Computed values

We ran PET-MAD-S 1.6 (machine-learned potential) on Ta3ZrC4 (P-6m2) and found that its bulk modulus B is 237 GPa.
When Mg2SSe (I-42d) is calculated with PET-OMAD-S (machine-learned potential), the bulk modulus B is 50 GPa.
We ran HSE06 on ScNbRu4 (F-43m) and found that its bulk modulus B is 251 GPa.
We ran HSE06 on HfCo2B2 (I4/mmm) and found that its bulk modulus B is 260 GPa.
We ran vdW-DF3-opt1 on HfSeH2 (R3m) and found that its bulk modulus B is 115 GPa.
When Rb2Ca2SbBi (P4mm) is calculated with HISS+SOC, the bulk modulus B is 18 GPa.
We ran PBEsol on In3GaAl2P2As4 (P1) and found that its bulk modulus B is 67 GPa.
We ran PBEsol on BaSrBiAsO6 (R3) and found that its bulk modulus B is 135 GPa.
We ran PET-OMAD-S (machine-learned potential) on YZrAs2 (R-3m) and found that its bulk modulus B is 108 GPa.
We ran r²SCAN on HgInGaTe4 (I-4) and found that its bulk modulus B is 28 GPa.
We ran PET-OMat-S (machine-learned potential) on Ni2AuIn (P4/mmm) and found that its bulk modulus B is 143 GPa.
When W2Nb2S4Te3Se (Pm) is calculated with rVV10, the bulk modulus B is 46 GPa.
When Hf2CN4 (P-3m1) is calculated with PET-MAD-S 1.6 (machine-learned potential), the bulk modulus B is 176 GPa.
We ran PBEsol on ZnAlAsS (R3m) and found that its bulk modulus B is 73 GPa.
When Mn3FeRu2Ni3Ga3 (Imm2) is calculated with PET-OMat-S (machine-learned potential), the bulk modulus B is 183 GPa.
We ran PBEsol on Hg3Zn3Se3STe2 (Cm) and found that its bulk modulus B is 53 GPa.
When Pt7Ag (Fm-3m) is calculated with PET-OMat-S (machine-learned potential), the bulk modulus B is 224 GPa.
When Na2AcLaSe4 (P2/m) is calculated with SevenNet-0 (machine-learned potential), the bulk modulus B is 31 GPa.
When V2W3N5 (P-6m2) is calculated with PBEsol, the bulk modulus B is 381 GPa.
We ran HISS+SOC on NaLiSn2Br6 (R3) and found that its bulk modulus B is 9 GPa.
When Sc2SnSe (R-3m) is calculated with MACE-MPA-0 (machine-learned potential), the bulk modulus B is 69 GPa.
We ran HSE06 on TaNbSi (Fmmm) and found that its bulk modulus B is 221 GPa.
We ran PBEsol on AlGaSi2O6 (P31m) and found that its bulk modulus B is 144 GPa.
When V2TaWGe8 (P-1) is calculated with PET-MAD-S 1.6 (machine-learned potential), the bulk modulus B is 148 GPa.
When HfP2O6F2 (P-3m1) is calculated with rVV10, the bulk modulus B is 39 GPa.
When Ti3SSe3Te2 (P3m1) is calculated with rVV10, the bulk modulus B is 35 GPa.
When AgCu2Pt (Ama2) is calculated with PBEsol, the bulk modulus B is 176 GPa.
We ran PET-OMAD-S+D3(BJ) (machine-learned potential) on Mg2CdZnSe4 (I-42m) and found that its bulk modulus B is 54 GPa.
We ran PBEsol on CsKHgSe2 (I-4m2) and found that its bulk modulus B is 17 GPa.
We ran PBEsol on Ag2CdSnS2Se2 (Fmm2) and found that its bulk modulus B is 57 GPa.
We ran HSE06 on Y2ZrAs3 (I4/mmm) and found that its bulk modulus B is 96 GPa.
We ran PET-OMAD-S (machine-learned potential) on HfZr2Pt3Ga3 (Amm2) and found that its bulk modulus B is 157 GPa.